Q: What does DFT-LDA give for V3Co7 (space group C2/m) (remark: doubtful: it includes the strain energy of another functional's geometry)?
A: The formation enthalpy is -0.24 eV atom⁻¹.

Q: What does PET-OMAD-S (machine-learned potential) give for AgAuCuSn (space group P21/m)?
A: The formation enthalpy is -0.04 eV atom⁻¹.

Q: What does HSE give for Mn3Cu4Ge2 (space group No. 189) (remark: doubtful: it includes the strain energy of another functional's geometry)?
A: The formation enthalpy is -0.03 eV atom⁻¹.

Task: estimate the DFT-LDA result for CdHg4Se3Te2 (space group No. 44) (remark: doubtful: it includes the strain energy of another functional's geometry).
Answer: formation enthalpy -0.17 eV atom⁻¹

Task: estimate the GGA-PBEsol result for MgGeSbAs (space group No. 24).
Answer: formation enthalpy -0.12 eV atom⁻¹

Q: What does GGA-PBEsol give for HfScNbB6 (space group No. 187)?
A: The formation enthalpy is -1.01 eV atom⁻¹.

Task: estimate the r²SCAN+SOC result for SrAu3 (space group No. 166) (remark: doubtful: it includes the strain energy of another functional's geometry).
Answer: formation enthalpy -0.57 eV atom⁻¹

Task: estimate the DFT-LDA result for Zr2CoNi (space group P21/m) (remark: doubtful: it includes the strain energy of another functional's geometry).
Answer: formation enthalpy -0.40 eV atom⁻¹